With r2SCAN+rVV10, we obtain for the etch step *Al + *OH + HBr(g) → *Al-Br + H2O(g) (HBr turning OH into H2O; once the site has reacted with 1 HBr) on amorphous Al$_2$O$_3$ with no adsorbates or capping groups (at a site with one Al that starts bonded to O at 1.78, O at 1.78, O at 1.86, O at 1.89 and O at 1.90 Å, 1.11 nm² cell) (remark: one patch of a glass that a learned potential made) a Al-Br distance at the transition state (a bond that the reaction forms) of 2.67 Å, a O-H distance at the transition state (a bond that the reaction forms) of 1.25 Å, a bromine–hydrogen separation in the transition state for the bond that breaks of 1.66 Å, an O-Al bond length at the saddle point, shorter of two broken bonds of 1.84 Å, an O···Al distance in the TS, longer of the two bonds that break of 2.22 Å and a lower-bound value of the transition structure's imaginary frequency of 325 cm^-1.